r²SCAN-L run on Mg3SeO2 [Cmc21] finished: electron effective mass = 0.27 electron masses